Computed values

| compound | symmetry | system | functional | remark | result |
|---|---|---|---|---|---|
| SiO<sub>2</sub>(101) (α-cristobalite, single SiOH: 4.9 nm⁻²) | - | O atom (in C2F3O2; bonded to C, and to Si of the surface) of the adsorbed product of the step OH* + CF3COOH → O2CCF3* + H2O, adsorbate coverage of 0.61 per nm² | r2SCAN+rVV10 | the product may have lower forms | length of the O–C bond 1.32 Å; oxygen–silicon bond distance to the surface 1.67 Å; z − z(top heavy atom of the adsorbate-free surface) 0.1 Å |
| hydroxylated (-111) surface of monoclinic HfO<sub>2</sub> with 2.3 terminal and 2.3 bridging OH groups per nm² | - | O atom (in C6H18HfN3O3; bonded to C, O and Hf) of the adsorbed product of the step O-Hf(NMe2)3* + O3 → O-Hf(NMe2)2(NMeCH2-OOOH)* (earlier: Hf(NMe2)4 binds at O-H and loses NMe2 as HNMe2), adsorbate coverage of 0.76 per nm² | r2SCAN+rVV10 | the product may have lower forms | length of the O–C bond 1.45 Å; bonded O–O distance 1.49 Å; length of the O–Hf bond 2.36 Å; z − z(top heavy atom of the adsorbate-free surface) 1.8 Å |
| beta-Si<sub>3</sub>N<sub>4</sub> | - | complex of a carbon-for-silicon substitution and an oxygen interstitial defect, C1 geometry, q = -2 | HSE06 at r2SCAN's lattice | further local modes may be missing | O–C bond length at the defect 1.214 Å |
| 4H-SiC | P6<sub>3</sub>mc, #186 | complex of an oxygen-for-carbon substitution and an oxygen interstitial defect, polytype 4H, total charge Q = +2, local symmetry Cs | HSE06 at r2SCAN's lattice | - | O–C bond length at the defect 1.440 Å; mean separation of 3 neighboring silicon atoms from the defect's oxygen atom closest to silicon 1.811 Å |
| bare Mo(110) | - | O atom (in C5O5W; bonded to C, and to 3 Mo of the surface) of the adsorbed product of the step W(CO)6 → W(CO)5* + CO*, coverage 0.89 per nm² | r2SCAN+rVV10 | the product may have lower forms | length of the O–C bond 1.35 Å; shortest O(adsorbate)–Mo(surface) bond length 2.25 Å; d<sub>max</sub>(O–Mo) to the surface 2.36 Å; z − z(top heavy atom of the adsorbate-free surface) 1.6 Å |
| a-Al<sub>2</sub>O<sub>3</sub> (7.2 F/nm²) | - | O atom (bonded to C) of intact adsorbed CO, adsorbate coverage of 0.90 per nm² | r2SCAN+rVV10 | one small patch, and a learned potential made the glass; the surface is metastable, as it has a lower form | length of the O–C bond 1.12 Å; z − z(top heavy atom of the adsorbate-free surface) 1.4 Å |